Computed values

At the PBEsol level, the (0001) face of rhombohedral Sc3S2 in No. 167 (8.8 Å thick layer) shows a workfunction of 4.1 eV.

According to mBEEF, the (001) face of orthorhombic Sc2SiSe in No. 63 (7.4 Å thick layer) has a workfunction of 3.6 eV.

At the PBEsol level, the (100) face of orthorhombic cobalt monogermanide (CoGe) in No. 62 (13.4 Å thick layer) shows a workfunction of 4.8 eV.

According to HSE06, the (110) face of orthorhombic ZrTa3Ga2 in No. 42 (6.7 Å thick layer) has a workfunction of 4.0 eV.